Task: estimate the RPBE on r²SCAN geometries result for vacancy-mediated migration of Ti in trigonal niobium subnitride (P-31m, No. 162) (substituting for Nb, as a complex with a vacant Nb site) (remark: the same calculation in r2SCAN missed its lab check).
Answer: activation energy of diffusion at a fixed vacancy concentration 3.01 eV

Task: estimate the r²SCAN on HSE06 geometries result for S on O's site next to a vacancy of O in α-quartz SiO2 (P3221) (charge -1, spin 1/2, about C1 symmetry) (remark: a lower, rearranged state exists).
Answer: net spin on all the O atoms 0.30 electrons, net spin on all the S atoms 0.03 electrons and net spin on all the Si atoms 0.67 electrons

Q: What does r²SCAN molecular dynamics give for one impact of a neutral 15 eV Ar atom on chlorinated HfO$_2$(-111) (monoclinic) with 2.3 terminal Cl and 6.9 bridging Cl per square nanometre (θ$_i$ = 0°, aim point 0.1 Å off the centre of the largest gap between the top atoms, impact parameters 0.14 Å to O (0.6 Å below the top) and 1.89 Å to Hf (0.1 Å below the top), T = 0 K, depth zero at the host's topmost atom and positive inward) (remark: one trajectory, not a mean)?
A: The depth of the projectile (at 53.7 fs) is -1.08 Å, the depth of the projectile (at 58.9 fs) is -0.94 Å, the depth of the projectile (at 132.3 fs) is -1.61 Å, the depth of the projectile (at 195.3 fs) is -2.87 Å, the depth of the projectile (at 219.3 fs) is -3.48 Å and the depth of the projectile (at 267.3 fs) is -4.82 Å.

Task: estimate the r2SCAN meta-GGA result for Li on Zn's site next to interstitial H in zinc-blende ZnSe (F-43m) (charge 0, C3v symmetry, atom: the defect's Li, with 1 H and 3 Se as neighbours) (remark: the cell may be too small).
Answer: on-site force constant (stiffest axis, with all other atoms held) 5.10 eV/Å², on-site force constant (middle axis, with all other atoms held) 5.08 eV/Å² and on-site force constant (softest axis, with all other atoms held) 0.56 eV/Å²

Q: What does PBEsol ΔSCF on r²SCAN+rVV10 geometries give for a surface O atom (bonded to 2 Ti, and to Cl of the adsorbate; 0.9 Å below the adsorbate-free surface's top heavy atom) beside intact adsorbed ClF3 on hydroxylated anatase TiO$_2$(001) surface (4.7 terminal OH/nm²) (adsorbed at a surface density of 0.78 × 10¹⁴ per cm²) (remark: its lab check passed, but had no case like this; the real surface's full reconstruction is left out; partly dissociated, with a bond stretched by over 18%)?
A: The core-level O 1s binding energy (from the vacuum level of the adsorbate-free surface, calibrated to one measured line) is 536.95 eV and the core-level O 1s binding-energy shift (relative to the substrate's own line) is 1.26 eV.

Q: What does HSE06 hybrid DFT give for Ga on Ge's site next to Ga on Ge's site in rutile GeO2 (P42/mnm) (charge 0, spin 1, about Cs symmetry, nucleus: Ga with 6 O at 1.87 to 2.08 Å, part of the defect, 2.04 Å from the atom with the most spin)?
A: The quadrupole coupling eQVzz/h of ⁶⁹Ga is 20.0 MHz, the field-gradient asymmetry η is 0.62, the net spin on the atom (in its Voronoi cell) is -0.011 electrons, the net s spin on the atom (in its PAW sphere) is -0.005 electrons, the net p spin on the atom (in its PAW sphere) is -0.010 electrons and the net d spin on the atom (in its PAW sphere) is -0.002 electrons.

Q: What does rev-vdW-DF2 give for an adlayer of EtCp on Al-terminated NiAl(100) (1.0 nm² cell) (remark: not checked against measurements)?
A: The mean formation energy per adsorbate (1.0 per nm², against CH4(g) and H2(g)) is 4.68 eV, the mean formation energy per adsorbate (2.0 per nm², against CH4(g) and H2(g)) is 4.78 eV, the mean formation energy per adsorbate (3.0 per nm², against CH4(g) and H2(g)) is 5.00 eV and the mean formation energy per adsorbate (4.0 per nm², against CH4(g) and H2(g)) is 5.73 eV.

Task: estimate the r²SCAN+rVV10//rev-vdW-DF2 result for CH$_3$OH on C$_6$H$_6$-precovered Mo(321) (1.2 C$_6$H$_6$/nm²) (1.67 nm² of surface per periodic cell) (remark: the same calculation in rev-vdW-DF2 missed its lab check on clean surfaces).
Answer: adsorption energy (negative if bound) -1.08 eV

Q: What does transition-state theory with Eckart tunneling on PW6B95-D3(BJ)//ωB97X-D3(BJ) give for the homogeneous gas-phase protolytic reaction between SiH$_3$N(CH$_3$)$_2$ and H$_2$O$_2$ producing SiH$_3$OOH and HN(CH$_3$)$_2$ (remark: the same calculation in ωB97M-V missed its lab check on rates)?
A: The log10 of the rate constant in cm³ molecule⁻¹ s⁻¹ (100 °C, high-pressure limit) is -21.0, the log10 of the rate constant in cm³ molecule⁻¹ s⁻¹ (200 °C, high-pressure limit) is -19.7, the log10 of the rate constant in cm³ molecule⁻¹ s⁻¹ (300 °C, high-pressure limit) is -18.7 and the log10 of the rate constant in cm³ molecule⁻¹ s⁻¹ (400 °C, high-pressure limit) is -18.0.

Task: estimate the ωB97X-V result for the reactant complex of the gas-phase ligand exchange MoO2(acac)2 + BCl3 → MoO2(acac)Cl + BCl2OC(CH3)(CHC(CH3)(O)) (singlet; acac: acetylacetonate).
Answer: O-B distance (additional bond between the two reactants) 1.51 Å, O-B Mayer bond order (additional bond between the two reactants) 0.77 and total Hirshfeld charge on the first reactant's atoms 0.46 e

Q: What does r²SCAN+rVV10 give for a Ni atom (bonded to 4 C, and to 2 Al and 2 Ru of the surface) of intact adsorbed NiCp2 on pristine RuAl(110) (adsorbed at a surface density of 1.00 × 10¹⁴ per cm²) (remark: partly dissociated, with a bond stretched by over 18%)?
A: The shortest bond length Ni-C is 2.01 Å, the longest bond length Ni-C is 2.20 Å, the shortest bond length Ni-Al (to the surface) is 2.33 Å, the longest bond length Ni-Al (to the surface) is 2.42 Å, the shortest bond length Ni-Ru (to the surface) is 2.57 Å and the longest bond length Ni-Ru (to the surface) is 2.61 Å.

Q: What does rev-vdW-DF2 give for the band of the bend of CH bonded to two C (the 3rd highest in wavenumber of 9 such; 2 modes per cell) at the reacting site after the step O-H* + SiPh(OMe)3 → O-SiPh(OMe)2* + MeOH on hydroxylated α-Al$_2$O$_3$(0001) (15.3 bridging OH/nm²) (cell covering 1.4 square nanometres) (remark: such values missed their lab check in r2SCAN+rVV10; the product may have lower forms)?
A: The harmonic wavenumber (intensity-weighted mean) is 1168 cm-1.

Q: What does r²SCAN+rVV10 give for the etch step (*Ge)2GeI2 + I(g) → (*Ge)GeI3 + *Ge• (I• breaking the Ge-Ge back bond; once the site has reacted with 1 HI) on Ge(111) covered by 1 ML H (one per top Ge atom) (simulation cell with a 1.25 nm² cross-section parallel to the surface) (remark: its electronic state is in doubt)?
A: The Ge-I distance at the transition state (a bond that the reaction forms) is 3.38 Å, the Ge-Ge distance at the transition state (a bond that the reaction breaks) is 2.59 Å and the lower bound on the transition state's imaginary frequency is 80 cm-1.

Q: What does RPBE//rev-vdW-DF2 give for atomic Si adsorbed on Ir(211) precovered with 3.7 Si per nm² (1.09 nm² cell) (remark: the same calculation in rev-vdW-DF2 missed its lab check on clean surfaces)?
A: The formation energy (against SiH4(g) and H2(g)) is -1.18 eV and the change in adsorption energy from the clean surface (positive if weaker) is 0.89 eV.

Task: estimate the LAK on r²SCAN geometries result for an H atom (neighbours In at 1.78 Å (which has 5 O); nearest O at 2.63 and 2.71 Å) at an O vacancy holding one H (charge -1; as H on metal; the missing O was bonded to 4 In; nearest metals In at 1.7 Å, In at 1.9 Å, In at 2.6 Å, In at 2.6 Å and In at 4.0 Å) in In-Ga-Zn oxide (amorphous, 10:1:1 metal atomic ratio) (remark: such values missed their lab check, which had only other elements; a learned potential made the glass; it may ionize in a larger cell; metals trap two of the electrons, and in HSE06 such forms are almost never as stable as charge +1).
Answer: quadrupole coupling C_Q of ²H 0.052 MHz and field-gradient asymmetry η 0.09

Q: What does DFT (PBEsol) give for interstitial Si in cubic BAs (F-43m) (in the lowest form on its migration path) (remark: a rival form or path lies close; not checked against measurements)?
A: The relaxation volume (charge 0) is 26.7 Å³.

Q: What does DD-RSH-CAM give for Rh on Al's site in YAG (Y3Al5O12) (Ia-3d) (on the 16a site with 6 O neighbours at a mean 1.92 Å)?
A: The distance from the Rh atom to its nearest neighbour, O (charge 0) is 2.02 Å, the displacement of the Rh atom from the lattice site (charge 0) is 0.00 Å, the distance from the Rh atom to its nearest neighbour, O (charge -1) is 2.08 Å, the displacement of the Rh atom from the lattice site (charge -1) is 0.00 Å, the distance from the Rh atom to its nearest neighbour, O (charge -2) is 2.29 Å and the displacement of the Rh atom from the lattice site (charge -2) is 0.01 Å.

Q: What does LAK on r²SCAN geometries give for an O atom (bonded to 3 Ga; 3.86 Å from the defect) at interstitial H (charge -1; as H on metal; nearest metals Ga at 1.6 Å, Ga at 2.7 Å, Zn at 3.0 Å, Zn at 3.0 Å and Ga at 3.1 Å) in non-crystalline Ga-Zn oxide of metal composition Ga:Zn = 2:1 (remark: such values missed their lab check; a learned potential made the glass; usually not the lowest form at this charge)?
A: The quadrupole coupling C_Q of ¹⁷O is 3.75 MHz.

Q: What does rev-vdW-DF2 give for solid Os(C20H28) (C20H28 has SMILES CC(C)(C)C([c-]1cccc1)C([c-]1cccc1)C(C)(C)C) (molecular crystal, space group Pbca, 8 formula units per primitive cell, hypothetical packing copied from the Ru analogue)?
A: The mean Os-C bond length is 2.181 Å, the shortest intermolecular H-H contact is 2.14 Å, the shortest intermolecular C-H contact is 2.78 Å, the shortest intermolecular C-C contact is 3.62 Å and the shortest intermolecular Os-C contact is 3.95 Å.

Task: estimate the r²SCAN ΔSCF result for O on P's site next to Si on In's site in zinc-blende InP (F-43m) (charge 0, atom: P with 1 Si at 2.28 Å and 3 In at 2.58 to 2.62 Å, 2.3 Å from the defect) (remark: such values missed their lab check, which had only other elements; one k-point can split like atoms by about 0.3 eV).
Answer: core-level P 2p binding-energy shift (relative to the perfect crystal) 0.33 eV, initial-state part of the P 2p shift (relative to the perfect crystal) 0.25 eV and final-state (screening) part of the P 2p shift (relative to the perfect crystal) 0.08 eV

Q: What does r2SCAN meta-GGA give for complex of one oxygen vacancy and 2 hydrogen atoms near the a-Al$_2$O$_3$/a-SiO$_2$ interface (a-Al$_2$O$_3$ side of interface 1, d = 2.6 Å) (remark: one site in one model; not checked against measurements)?
A: The binding energy (positive if bound) relative to 2 free H atoms (charge 0 before and after) is 6.23 eV and the binding energy (positive if bound) relative to 2 free H atoms (Fermi level at the CBM of amorphous Al2O3) is 6.23 eV.

Task: estimate the optB86b-vdW on r²SCAN geometries result for La migration by the vacancy mechanism in IrO2 (P42/mnm) (on Ir's site, paired with a vacancy of Ir) (remark: not checked against measurements; a structure wasn't relaxed in its final electronic state; activation energies built on it missed their lab check).
Answer: migration barrier (along [001]) 4.54 eV, upper bound on the migration barrier (in all three dimensions) 4.72 eV and top of the highest hop in which the guest moves (above the lowest guest-vacancy pair) 2.35 eV

Q: What does r2SCAN meta-GGA give for chlorine incorporated in place of oxygen in the amorphous In$_2$O$_3$ network (remark: a learned potential made the glass; not checked against measurements; the sites that gave a value needn't be typical)?
A: The standard deviation over sites of the reaction energy of filling the O vacancy (from ½Cl2, charge +2 when empty and +1 when filled, Fermi level at the conduction band minimum) is 0.23 eV.

Q: What does r²SCAN with semicore states give for a Ga atom (bonded to 4 O at 1.80 to 1.92 Å) in In-Ga-Zn oxide (amorphous, 3:1:1 metal atomic ratio) (non-defective cell, melt-quench realization 7) (remark: such values missed their lab check; a learned potential made the glass)?
A: The quadrupole coupling C_Q of ⁷¹Ga is 26.3 MHz.

Task: estimate the r2SCAN meta-GGA result for S on the Cu site at the (112)[1-10] symmetric tilt grain boundary in θ-CuAl$_2$ (Cu substitutional site, 1.5 Å off the boundary plane, 1 solute/0.83 nm²) (remark: not checked against measurements; the solute relaxes over 1 Å off that site).
Answer: segregation energy from its most stable form, off the lattice sites beside an empty Cu site, in bulk CuAl2 (negative if bound) -0.58 eV

Task: estimate the r²SCAN+rVV10 result for the reaction Si-CH3 + CH3OH → Si-OCH3 + CH4 of one molecule with one Si-CH3 bond in organosilicate glass (SiCOH) with one methyl group to three Si (modelled as Si30C10O55H30) (at one 1.83 Å bond picked as typical, with the attacked Si bonded to O at 1.61, O at 1.62, O at 1.64 and C at 1.83 Å, and the leaving C to 3 H and 1 Si at angles of 110°, 111° and 112° to the bond, with the molecule beside it, before it reacts) (remark: the glass is a bond-switching model).
Answer: distance from the attacked Si to the leaving C 1.83 Å, distance from the attacked Si to the molecule's O 4.59 Å, distance from the molecule's O to the transferred H 0.97 Å and distance from the leaving C to the transferred H 4.91 Å

Task: estimate the HISS result for interstitial F next to interstitial F in InGaZnO4 (P2/m) (with its cations ordered, net spin 0 μB at charge 0 and 1 μB at charge -1, in a metastable form at charge 0) (remark: a lower electronic state was found; it has rearranged away from the named sites; one charge is never the lowest (negative U); from an extrapolated curve; such values missed their lab check).
Answer: relaxation energy (charge -1, from the geometry of charge 0) 7.04 eV

Task: estimate the rev-vdW-DF2 result for Cl loss from adsorbed AlCl₃ to give AlCl₂* and Cl* on the Al/Sc termination of Al₃Sc(111) in the presence of preadsorbed Sc (10.3 atoms nm⁻²) (lateral cell area: 1.16 nm²) (remark: the surface itself rearranges; the program warned about an electronic state).
Answer: Al-Cl distance in the transition state (breaking bond) 3.96 Å, magnitude of the transition state's imaginary frequency (rigid slab) 15 cm-1, net Bader charge on the adsorbate in the transition state -2.39 e and zero-point correction to the forward barrier -0.01 eV

Task: estimate the HSE06 band edges on the r²SCAN+rVV10 line-up result for an MFM capacitor of tetragonal (P4mm) PbZr$_{0.5}$Ti$_{0.5}$O$_3$ (001) with its Ir-terminated IrAl(001) top and bottom electrodes shorted (17 cation planes thick, ending in PbO, ordered alloy, CsCl-type IrAl strained to fit the film, abrupt single-domain model) (remark: this method missed its lab check; the electrode is strained by up to 5.7%).
Answer: electron barrier (interface that the polarization points away from) 1.40 eV, electron barrier (interface that the polarization points toward) 1.59 eV, hole barrier (interface that the polarization points away from) 2.12 eV and hole barrier (interface that the polarization points toward) 1.94 eV

Q: What does rev-vdW-DF2 give for the bond scission step MoN(PF$_3$)$_3$* → Mo(PF$_3$)$_3$* + N* on the Mo/N-terminated (001) facet of β-Mo$_2$N (remark: this method puts whole depositions too far uphill; the program warned about an electronic state)?
A: The reaction energy (each species adsorbed separately) is -0.32 eV.

Q: What does r2SCAN meta-GGA give for an O vacancy with added 2 F near the interface of amorphous HfO2 on amorphous In2O3 (1.3 Å into the amorphous In2O3 from interface 1) (remark: one site in one model; a nearby site is lower; a lower state of another sort isn't counted; a lower structure may be missing; not checked against measurements)?
A: The binding energy (positive if bound) relative to 2 separate atoms of interstitial F 5.8 Å into the amorphous In2O3 (Fermi level at the VBM of amorphous In2O3) is 1.23 eV.

Task: estimate the r²SCAN with semicore states result for an O atom (bonded to 1 In and 2 Zn at 1.90 to 2.09 Å) in non-crystalline In-Zn oxide of metal composition In:Zn = 1:2 (non-defective cell, melt-quench realization 4) (remark: such values missed their lab check; a learned potential made the glass).
Answer: quadrupole coupling C_Q of ¹⁷O 4.55 MHz